intermetallic YSc2In (No. 123) | r²SCAN | nearest-neighbour Sc–Sc distance: 3.28 Å | nearest-neighbour Y–In distance: 3.28 Å
C15H10CsNO4 (No. 4) | r2SCAN+rVV10 | shear modulus μ: 6.1 GPa | modulus of elasticity in tension: 16.2 GPa | Poisson coefficient: 0.34 | ρ: 2.13 g/cm^3 | K: 15.2 GPa | universal anisotropic index: 3.4
Pd5TeSe12 (C2/m) | r2SCAN+rVV10 | D(E_F): 0.16 per eV per atom
LaFe2Ni3 (P6/mmm) | r²SCAN | avg. Bader vol. (La): 20.1 Å³ | avg. Bader vol. (Fe): 12.7 Å³ | avg. Bader vol. (Ni): 14.6 Å³
SrCuScTeS2 (No. 63) | r²SCAN (remark: elastically unstable) | elastic stiffness C11: 136 GPa | elastic stiffness C12: 32.7 GPa | elastic stiffness C13: 14.6 GPa | elastic stiffness C22: 72.2 GPa | elastic stiffness C23: 18.0 GPa | elastic stiffness C33: 91.1 GPa
Ba2BiMnSe5 (Cmc21) | r2SCAN+rVV10 | DOS at E_F with SOC: 0.36 per eV per atom
intermetallic Ni4Al (No. 87) | r²SCAN | plasma energy: 4.89 eV | root-mean-square Fermi velocity: 3.39 ×10⁵ m/s | ρλ: 9.58 ×10⁻¹⁶ Ω m² | smallest intraband plasma frequency: 4.83 eV | largest principal plasma frequency: 4.99 eV | ρλ product along the best axis: 8.61 ×10⁻¹⁶ Ω m²
ordered K0.5Li0.5NpBr4 (No. 2) | r2SCAN+U | heat of formation: -1.89 eV atom⁻¹